Computed values

DFT-r2SCAN run on LaMg2Ga2 (No. 123) finished: volume-specific absorption cross-section σ_abs/V of a small sphere in H₂O (400–700 nm) = 21 μm²/μm³, volume-specific absorption cross-section σ_abs/V of a small sphere in H₂O (700–1350 nm) = 4.9 μm²/μm³
DFT-r2SCAN run on Zr5SiBi3 (No. 193) finished: intensity reflection coefficient at 450 nm = 45 %, intensity reflection coefficient at 550 nm = 51 %, intensity reflection coefficient at 633 nm = 54 %, intensity reflection coefficient at 650 nm = 56 %